First-principles data

Compound  System  Method  Remark  Binding energy relative to the solute's most stable bulk Rh site, negative when bound [eV]
interstitial O at the Σ27 35.4° asymmetric GB (1 -4 1)/(-11 -4 5) in fcc Rh  MLFF-screened site, rank 2 out of 146 counting from the most stable, areal solute concentration 1.09 atoms/nm²  RPBE  not checked against measurements  -2.06